Within hybrid DFT (HSE06), TaCrCa2O6 (C2/m, no. 12) is found to have a maximum absolute local magnetic moment on Cr (atomic-sphere integration) of 2.42 μ_B.
MnBiCsCl6 (P312, no. 149) was studied in hybrid DFT (HSE06), where its maximum absolute local magnetic moment on Mn (atomic-sphere integration) equals 4.51 μ_B.
Within hybrid DFT (HSE06), PuCrRa2O6 (Fm-3m, no. 225) is found to have a maximum absolute local magnetic moment on Pu (atomic-sphere integration) of 2.88 μ_B and a maximum absolute local magnetic moment on Cr (atomic-sphere integration) of 2.52 μ_B.
LuTiF6 (Immm) was studied in hybrid DFT (HSE06), where its maximum absolute local magnetic moment on Ti (atomic-sphere integration) equals 0.73 μ_B.
AlFeKF6 (C2/c, no. 15) was studied in hybrid DFT (HSE06), where its maximum absolute local magnetic moment on Fe (atomic-sphere integration) equals 3.51 μ_B.
Within hybrid DFT (HSE06), NbCoCa2O6 (P21/m, no. 11) is found to have a maximum absolute local magnetic moment on Co (atomic-sphere integration) of 3.07 μ_B.
Within hybrid DFT (HSE06), W2KO2Br6 (Immm, no. 71) is found to have a maximum absolute local magnetic moment on W (atomic-sphere integration) of 0.62 μ_B.
CuAsO3 (Pmma, no. 51) was studied in hybrid DFT (HSE06), where its maximum absolute local magnetic moment on Cu (atomic-sphere integration) equals 0.73 μ_B and its maximum absolute local magnetic moment on O (atomic-sphere integration) equals 0.11 μ_B.